First-principles data

Within MACE-MPA-0 (machine-learned potential), Sc2AlTiO6 [R32] (remark: without LO-TO splitting) is found to have a highest zone-center phonon frequency of 755 cm⁻¹.

PtSnS4 [P-3m1] was studied in rVV10 (remark: without LO-TO splitting), where its highest zone-center phonon frequency equals 331 cm⁻¹.

Within EAM (force field), Ni6PtCo3Fe2 [Pm] (remark: without LO-TO splitting) is found to have a highest zone-center phonon frequency of 311 cm⁻¹.

Within SevenNet-0 (machine-learned potential), Ta2VN3 [P-6m2] (remark: without LO-TO splitting) is found to have a highest zone-center phonon frequency of 561 cm⁻¹.

Within r2SCAN+rVV10, Pb2SnTiO6 [P4mm] (remark: without LO-TO splitting) is found to have a highest zone-center phonon frequency of 772 cm⁻¹.

AlGa2ScO6 [Cm] was studied in SevenNet-l3i5 (machine-learned potential) (remark: without LO-TO splitting), where its highest zone-center phonon frequency equals 746 cm⁻¹.

Within PBEsol, MgZn [Fd-3m] (remark: without LO-TO splitting) is found to have a highest zone-center phonon frequency of 278 cm⁻¹.

NaCl-type InTe (uniaxial [001] strain of -3%, laterally clamped) was studied in PET-OMat-S (machine-learned potential) (remark: without LO-TO splitting), where its highest zone-center phonon frequency equals 103 cm⁻¹.